Calculated properties

- K1 La1 O6 Tc2 (#65): HSE06 net magnetic moment 0.00 μB/atom
- cementite-type Co$_3$C: r2SCAN net magnetic moment 0.98 μB/atom
- CuAgBi (P3): r2SCAN+rVV10 net magnetic moment 0.00 μB/atom
- Ba3 C1 S1 (#5): r2SCAN (remark: the magnetic order is undecided) net magnetic moment 0.07 μB/atom
- B1 F3 (#19): r2SCAN+rVV10 net magnetic moment 0.00 μB/atom
- Hg1 K1 Sn1 (#12): r2SCAN+rVV10 net magnetic moment 0.00 μB/atom
- TaMn7Ni8As8 (Pmm2): r2SCAN net magnetic moment 1.25 μB/atom
- Ba3 Ni2 O5 (#67): r2SCAN+U net magnetic moment 0.00 μB/atom
- Ba4Mg5In2P8 (Fddd): HSEsol net magnetic moment 0.00 μB/atom
- Cr1 Ga3 Ru4 (#139): PBEsol (remark: the magnetic order is undecided) net magnetic moment 0.12 μB/atom
- Al2 Mo1 O5 (#2): r2SCAN net magnetic moment 0.00 μB/atom
- O1 S1 Te1 (#61): r2SCAN+rVV10 net magnetic moment 0.00 μB/atom
- Sr4ScO5 (I4/m): r2SCAN (remark: the magnetic order is undecided) net magnetic moment 0.08 μB/atom
- In1 La1 Ni1 O6 Ru1 (#14): r2SCAN+U net magnetic moment 0.00 μB/atom
- Cr18 Ta7 Ti3 V2 (#160): r2SCAN net magnetic moment 0.00 μB/atom
- B2 Hf5 Ti2 (#11): r2SCAN net magnetic moment 0.00 μB/atom